According to PBEsol on HSE06 geometries, the Nb_Si defect in α-quartz silicon(IV) oxide (P3221) (charge -1, spin 1, about C2 symmetry, nucleus: Si with 4 O at 1.58 to 1.63 Å, 3.2 Å from the atom with the most spin, mean of 2 alike) (remark: the isotropic part lacks core polarization) has an isotropic hyperfine constant a(²⁹Si) of -10.3 MHz and an anisotropic part b of the silicon-29 hyperfine interaction (where A∥ = a + 2b) of -0.74 MHz.